DFT results

At the r2SCAN level, Au3Mg3Sr (P6_3/m) shows a resistivity times mean free path along worst axis of 39.4 ×10⁻¹⁶ Ω m².
According to r2SCAN, Zn6Co5Mn (Immm) has a resistivity times mean free path along worst axis of 29.4 ×10⁻¹⁶ Ω m².
At the r²SCAN+rVV10 level, Ba4AsOTe (Cmcm) shows a resistivity times mean free path along worst axis of 68.5 ×10⁻¹⁶ Ω m².
According to r2SCAN, MgLaSi (I4/mmm) has a resistivity times mean free path along worst axis of 46.5 ×10⁻¹⁶ Ω m².
According to r2SCAN, PtRuYSi2 (I-4m2) has a resistivity times mean free path along worst axis of 19.8 ×10⁻¹⁶ Ω m².
According to r2SCAN, BaCu9Ge4 (I4/mcm) has a resistivity times mean free path along worst axis of 36.2 ×10⁻¹⁶ Ω m².
According to r2SCAN, SnGaAu4 (C2/m) has a resistivity times mean free path along worst axis of 13.4 ×10⁻¹⁶ Ω m².
According to r²SCAN+rVV10, Ca2LaSb2 (P-3m1) has a resistivity times mean free path along worst axis of 80.5 ×10⁻¹⁶ Ω m².
According to r2SCAN, NiTi10Sb5 (I422) has a resistivity times mean free path along worst axis of 46.3 ×10⁻¹⁶ Ω m².
According to r2SCAN, Al3ZnAg6 (P2_1/m) has a resistivity times mean free path along worst axis of 16.5 ×10⁻¹⁶ Ω m².
At the r2SCAN level, AgScY2 (P4mm) shows a resistivity times mean free path along worst axis of 50.3 ×10⁻¹⁶ Ω m².
At the r2SCAN level, Zr4SnS8 (R-3m) shows a resistivity times mean free path along worst axis of 619 ×10⁻¹⁶ Ω m².
At the r2SCAN level, InPt4La (Cmmm) shows a resistivity times mean free path along worst axis of 20.2 ×10⁻¹⁶ Ω m².
According to r2SCAN, lithium ytterbium sulfide (R-3m) has a resistivity times mean free path along worst axis of 250 ×10⁻¹⁶ Ω m².
At the r2SCAN level, BaMg4Au (Pmma) shows a resistivity times mean free path along worst axis of 34.8 ×10⁻¹⁶ Ω m².
According to r2SCAN, SrCa5Mg4 (P4/mmm) has a resistivity times mean free path along worst axis of 16.4 ×10⁻¹⁶ Ω m².
At the r2SCAN level, Fe8As (I4/mmm) shows a resistivity times mean free path along worst axis of 15.1 ×10⁻¹⁶ Ω m² and a spin polarisation of current of 36 %.
According to r2SCAN, PtBaSbO6 (P312) has a resistivity times mean free path along worst axis of 716 ×10⁻¹⁶ Ω m² and a spin polarisation of current of -100 %.
At the r2SCAN level, NiYbB4 (Pbam) shows a resistivity times mean free path along worst axis of 44.5 ×10⁻¹⁶ Ω m².
According to r2SCAN, AuIrMg5 (P4/mmm) has a resistivity times mean free path along worst axis of 15.9 ×10⁻¹⁶ Ω m².
At the r2SCAN level, PtPd9Ti2 (P4/mmm) shows a resistivity times mean free path along worst axis of 35.3 ×10⁻¹⁶ Ω m².
According to r2SCAN, PtNiHf4 (I422) has a resistivity times mean free path along worst axis of 33.9 ×10⁻¹⁶ Ω m².
According to r2SCAN, Sr2RhIrN2 (Pmmm) has a resistivity times mean free path along worst axis of 128 ×10⁻¹⁶ Ω m².
According to r2SCAN, Al2Pt8Si (C2/m) has a resistivity times mean free path along worst axis of 30.7 ×10⁻¹⁶ Ω m².